Y4PoTe5 (Fdd2)
functional: r2SCAN+rVV10
shear modulus: 23 GPa
Young's modulus: 56 GPa

CuHgZnBeAlTe5 (C2)
functional: r2SCAN+rVV10
calculated band gap: 1.31 eV

(111) Ti4Mn3LaO12 surface (Im-3)
functional: DFT (r2SCAN)
remark: perhaps lowered by a distortion
surface energy: 1.55 J/m2

CaYSc2SiAs (P4/nmm)
functional: DFT (r2SCAN)
bulk modulus: 68 GPa

GaRh2W7 (P4/mmm)
functional: DFT (r2SCAN)
density: 16.94 g/cm³
energy above competing phases: 122 meV/atom
cohesive energy: 7.01 eV/atom
states at Fermi level: 0.53 per eV per atom

Ga5Ni4Co3 (Pmm2)
functional: DFT (r2SCAN)
remark: the magnetic order is undecided
magnetic moment: 0.43 μB/atom

La5CaSi12ON21 (Cm)
functional: hybrid DFT (HSE06)
magnetic moment: 0.00 μB/atom

Hf5Mg2O12 (P1)
functional: hybrid DFT (HSE06)
calculated least direct gap: 6.15 eV

(0001) Cu2Ti12Li6B32Br surface (R-3m)
functional: DFT (r2SCAN)
surface energy: 0.23 J/m2

Sn4Y5 (P63/mcm)
functional: DFT (r2SCAN)
bulk modulus: 64 GPa

gallium germanium telluride (GaGeTe) (R-3m)
functional: r2SCAN+D4
density: 5.37 g/cm³
energy above competing phases: -3 meV/atom
observed: density = 5.46 g/cm³ (rhombohedral, calculated from lattice parameters, X-ray)

In3Pt2 (P-3m1)
functional: DFT (r2SCAN)
density: 12.08 g/cm³
cohesive energy: 4.28 eV/atom
states at Fermi level: 0.34 per eV per atom

β-manganese(II) pyrovanadate (C2/m)
functional: r2SCAN+U
shear modulus: 34 GPa
Young's modulus: 92 GPa

Zr7SiAs6 (R-3)
functional: DFT (r2SCAN)
density: 6.52 g/cm³
energy above competing phases: 61 meV/atom
cohesive energy: 5.62 eV/atom
states at Fermi level: 0.37 per eV per atom

Ta3HfIn3Ba5O18 (P-1)
functional: DFT (r2SCAN)
density: 7.95 g/cm³
cohesive energy: 6.29 eV/atom

(10-10) PdNa2C2 surface (P-3m1)
functional: DFT (r2SCAN)
ionization potential: 3.29 eV

Sn4Cu5 (Pmm2), slab: large
functional: DFT (r2SCAN)
remark: +0.49 eV on another face
adsorption energy of H less that of CO by r2SCAN: 0.89 eV

CrMn (Pm-3m)
functional: DFT (r2SCAN)
largest atomic moment: 3.72 μB
magnetisation: 0.30 T
size of the spin polarisation at Fermi level: 2 %

Zn2N4 (Pna21)
functional: DFT (r2SCAN)
shear modulus: 25 GPa
Young's modulus: 66 GPa

Ta8Na3N12 (C2/m)
functional: DFT (r2SCAN)
bulk modulus: 196 GPa

uranium trialuminide (UAl3) (I4/mmm)
functional: DFT (r2SCAN)
root-mean-square Fermi velocity: 3.45 10⁵ m/s
plasma frequency along a: 2.68 eV
plasma frequency along b: 2.68 eV
plasma frequency along c: 4.32 eV

Cd31ReTe24Se8 (Cmm2)
functional: r2SCAN+rVV10
largest atomic moment: 2.83 μB
magnetisation: 0.03 T
lead of parallel spins over the best other order: 2 meV per magnetic atom

Be3WN4 (Pmn21), Ga on Be's site
functional: the study of a defect in HSE06 (on r2SCAN's structures)
Ga's donor level below the conduction-band bottom, by HSE06: 0.30 eV
defect's deepest level by HSE06, from the nearer band edge: 0.30 eV

Sn4InTe2 (R3m)
functional: DFT (r2SCAN)
magnetic moment: 0.00 μB/atom

SnIn2ZnN4 (Pmn21)
functional: r2SCAN+rVV10
formation energy: -0.14 eV/atom

YPd5Hg4 (I4/mmm)
functional: DFT (r2SCAN)
calculated band gap: 0.00 eV

(611) Pa4Ge3 surface (I-43d)
functional: DFT-PBEsol
surface energy: 1.52 J/m2

PaGaCs2Se5 (C2/m)
functional: r2SCAN+rVV10
formation energy: -1.35 eV/atom

InScBa2TeSe4 (Cmc21)
functional: r2SCAN+rVV10
volume: 29.8 Å³/atom

TaNi2Pd (P21/m), (001) surface, slab: large
functional: the study of adsorption in BEEF-vdW (on RPBE's structures)
spread of the adsorption energy of C over BEEF-vdW's ensemble: 0.24 eV
spread of the adsorption energy of O over BEEF-vdW's ensemble: 0.15 eV
spread of the adsorption energy of C less that of O over BEEF-vdW's ensemble: 0.33 eV

AlNaSe2 (I4/mcm)
functional: hybrid DFT (HSE06)
calculated band gap: 3.30 eV

SiC (Aem2)
functional: a calculation of effective masses (r2SCAN on HSE06's structure, without spin-orbit coupling)
distance from the electrons' edge to the other spin's: 0.00 eV
electrons' distance to the next band at their edge: 1.34 eV
holes' least distance to the next band, among the states near their edge: 0.00 eV
hole mass in the lightest direction: 0.96 mₑ
hole mass in the heaviest direction: 1.35 mₑ
distance from the holes' edge to the other spin's: 0.00 eV
observed: SiC (α, hexagonal, P63mc): hole mass = 1 m_e